Calculations on vacancy-mediated Os diffusion in cubic niobium(IV) carbide [#225] (on Nb's site, paired with a vacancy of Nb) with PBEsol on r²SCAN geometries (remark: the same calculation in r2SCAN missed its lab check; the ideal crystal is unstable in this method) yield a diffusion activation energy at constant vacancy concentration of 4.29 eV.
Calculations on Au migration by the vacancy mechanism in MoP [P-6m2] (on P's site, paired with a vacancy of P) with PBEsol on r²SCAN geometries (remark: the same calculation in r2SCAN missed its lab check) yield a diffusion activation energy at constant vacancy concentration of 1.69 eV.
With r²SCAN, we obtain for vacancy-mediated Pt diffusion in hexagonal molybdenum monocarbide [#187] (on Mo's site, paired with a vacancy of Mo) (remark: this method missed its lab check) a diffusion activation energy at constant vacancy concentration of 2.53 eV.
Calculations on vacancy-mediated K diffusion in cubic zirconium mononitride [#225] (on Zr's site, paired with a vacancy of Zr) with PBEsol on r²SCAN geometries (remark: the same calculation in r2SCAN missed its lab check) yield a diffusion activation energy at constant vacancy concentration of 4.19 eV.
Calculations on vacancy-mediated Zr diffusion in hexagonal tantalum mononitride [#189] (on Ta's site, paired with a vacancy of Ta) with r²SCAN (remark: this method missed its lab check; may not be converged with the cell's size) yield a diffusion activation energy at constant vacancy concentration of 3.78 eV.
Calculations on vacancy-mediated Sb diffusion in cubic TiRu [#221] (on Ru's site, paired with a vacancy of Ru) with optB86b-vdW on r²SCAN geometries (remark: the same calculation in r2SCAN missed its lab check; a structure wasn't relaxed in its final electronic state; an upper bound) yield a diffusion activation energy at constant vacancy concentration of 3.81 eV.
With r²SCAN, we obtain for Fe migration by the vacancy mechanism in HfB2 [P6/mmm] (on Hf's site, paired with a vacancy of Hf) (remark: this method missed its lab check; may not be converged with the cell's size; an upper bound) a diffusion activation energy at constant vacancy concentration of 5.15 eV.
With optB86b-vdW on r²SCAN geometries, we obtain for vacancy-mediated Sc diffusion in hexagonal vanadium mononitride [#187] (on V's site, paired with a vacancy of V) (remark: the same calculation in r2SCAN missed its lab check; a structure wasn't relaxed in its final electronic state) a diffusion activation energy at constant vacancy concentration of 1.95 eV.